r2SCAN gives antipolar o-ZrO₂ (Pbca) with Si substituted at 6.25% of the cation sites (coherent with the (001) plane of the polar phase at +3% biaxial strain, in its own most stable orientation, one SQS supercell (Zr₃₀Si₂O₆₄)) (remark: not checked against measurements) an energy with respect to the monoclinic-phase film of 132.2 meV per formula unit.

r²SCAN+rVV10 predicts that antipolar orthorhombic (Pbca) Hf0.5Zr0.5O2 with Si on 6.25% of the cation sites (clamped to the polar phase's (111) plane at -3% biaxial strain, in its own lowest orientation, one quasi-random Hf15Zr15Si2O64 cell) (remark: not checked against measurements; the monoclinic phase is strongly distorted) has an energy with respect to the monoclinic-phase film of 46.7 meV per formula unit.